DFT results

crystal  space group  functional  result
CsInTe3U  No. 11  r²SCAN+rVV10  5p-projected electron count per Cs site in the occupied bands 6.0; Cs 5p-band center vs. E_F (occupied states) -9.35 eV; 5s-projected electron count per In site in the occupied bands 1.3; In 5s-band center vs. E_F (occupied states) -4.83 eV; 5p-projected electron count per In site in the occupied bands 1.7; 6d-projected electron count per U site in the occupied bands 2.3
LaN4Sr5  No. 12  r²SCAN  calculated bandgap energy 0.00 eV